formula	theory	remark	electron injection barrier [eV]	hole injection barrier [eV]
NbGa3 on AlN(000-1)	r2SCAN with HSE06 band edges	this method failed its lab check	2.18	3.43